Task: estimate the GGA-PBEsol result for ScInCu₂Se₃S (P1).
Answer: conduction-band effective mass 0.24 m_e

Task: estimate the r²SCAN result for CuLi₄Br₅ (R3m).
Answer: conduction-band effective mass 0.38 m_e